Calculations on CaMgLaGa (space group F-43m) with DFT (PBEsol) yield a C$_{44}$ of 37.98 GPa, a directionally averaged bare plasma frequency of 2.801 eV, a bulk resistivity × MFP, directional mean of 30.71 10⁻¹⁶ Ω m², a ν$_H$ of 0.233, an isotropic aggregate V$_P$ of 4.223 km/s and a transverse elastic wave velocity in the polycrystal of 2.490 km/s.
Calculations on tetragonal Hg$_2$SeTe$_2$Zn (space group I$\bar{4}$m2) with PET-MAD-S 1.6 (machine-learned potential) yield a C$_{44}$ of 24.22 GPa, a ν$_H$ of 0.334, an isotropic aggregate V$_P$ of 3.049 km/s, a transverse elastic wave velocity in the polycrystal of 1.523 km/s and a θ$_D$ from the mean sound velocity of 161.7 K.
With MACE-MPA-0 (machine-learned potential), we obtain for Cd2HgZn3O6 (space group P3m1) a C$_{44}$ of 15.57 GPa, a ν$_H$ of 0.394, an isotropic aggregate V$_P$ of 4.487 km/s, a transverse elastic wave velocity in the polycrystal of 1.880 km/s and a θ$_D$ from the mean sound velocity of 258.0 K.
With DFT (PBEsol), we obtain for rhombohedral AsCdInS (space group R3m) a C$_{44}$ of 18.81 GPa, a ν$_H$ of 0.332, an isotropic aggregate V$_P$ of 4.090 km/s, a transverse elastic wave velocity in the polycrystal of 2.053 km/s and a θ$_D$ from the mean sound velocity of 229.9 K.
Calculations on YNiGa (space group P-6m2) with MACE-MPA-0 (machine-learned potential) yield a C$_{44}$ of 38.56 GPa, a ν$_H$ of 0.349, an isotropic aggregate V$_P$ of 4.517 km/s, a transverse elastic wave velocity in the polycrystal of 2.174 km/s and a θ$_D$ from the mean sound velocity of 273.2 K.
With PET-OMAD-S (machine-learned potential), we obtain for rhombohedral Al$_4$CdN$_4$Te (space group R3m) a C$_{44}$ of 0.56 GPa and a ν$_H$ of 0.375.
Calculations on CaAuAs (space group P63mc) with DFT (PBEsol) yield a C$_{44}$ of 28.53 GPa, a ν$_H$ of 0.280, an isotropic aggregate V$_P$ of 3.687 km/s, a transverse elastic wave velocity in the polycrystal of 2.038 km/s and a θ$_D$ from the mean sound velocity of 242.7 K.
With MACE-MPA-0 (machine-learned potential), we obtain for LaZnAsN (space group R3m) (remark: doubtful: it relaxed to a cell whose proportions differ from the given one's by over 8%) a C$_{44}$ of 19.77 GPa, a ν$_H$ of 0.418, an isotropic aggregate V$_P$ of 3.593 km/s, a transverse elastic wave velocity in the polycrystal of 1.352 km/s and a θ$_D$ from the mean sound velocity of 164.6 K.
Calculations on tetragonal CuPdZn (space group I4mm) with PET-OMAD-S (machine-learned potential) yield a C$_{44}$ of 91.93 GPa and a ν$_H$ of 0.377.
Calculations on Sr3La2O5Te (space group P4/mmm) with SevenNet-l3i5 (machine-learned potential) (remark: doubtful: it relaxed to a cell whose proportions differ from the given one's by over 8%) yield a C$_{44}$ of 12.30 GPa, a ν$_H$ of 0.388, an isotropic aggregate V$_P$ of 3.905 km/s, a transverse elastic wave velocity in the polycrystal of 1.668 km/s and a θ$_D$ from the mean sound velocity of 198.2 K.
With DFT (PBEsol), we obtain for Ca5Au2O8 (space group I4/mmm) a C$_{44}$ of 14.18 GPa.
Calculations on tetragonal Al$_4$Ga$_2$LaPd (space group P4/mmm) with PET-MAD-S 1.6 (machine-learned potential) yield a C$_{44}$ of 62.28 GPa, a ν$_H$ of 0.233, an isotropic aggregate V$_P$ of 5.406 km/s, a transverse elastic wave velocity in the polycrystal of 3.191 km/s and a θ$_D$ from the mean sound velocity of 395.8 K.
With PET-MAD-S 1.6 (machine-learned potential), we obtain for rhombohedral Al$_2$AsGa$_3$P$_4$ (space group R3m) a C$_{44}$ of 40.69 GPa, a ν$_H$ of 0.246, a Vickers hardness (empirical model) of 7.022 GPa, an isotropic aggregate V$_P$ of 6.122 km/s, a transverse elastic wave velocity in the polycrystal of 3.553 km/s and a θ$_D$ from the mean sound velocity of 426.7 K.
With MACE-MPA-0 (machine-learned potential), we obtain for rhombohedral AsCsLi$_2$ (space group R$\bar{3}$m) a C$_{44}$ of 6.25 GPa and a ν$_H$ of 0.224.
Calculations on trigonal C$_6$Nb$_3$Ta$_2$Ti (space group P3m1) with MACE-MPA-0 (machine-learned potential) yield a C$_{44}$ of 223.9 GPa, a ν$_H$ of 0.254, an isotropic aggregate V$_P$ of 7.916 km/s, a transverse elastic wave velocity in the polycrystal of 4.545 km/s and a θ$_D$ from the mean sound velocity of 673.0 K.
With PET-OMat-S (machine-learned potential), we obtain for rhombohedral H$_6$RhSc (space group R$\bar{3}$m) a C$_{44}$ of 9.68 GPa, a ν$_H$ of 0.311, an isotropic aggregate V$_P$ of 5.381 km/s, a transverse elastic wave velocity in the polycrystal of 2.816 km/s and a θ$_D$ from the mean sound velocity of 481.9 K.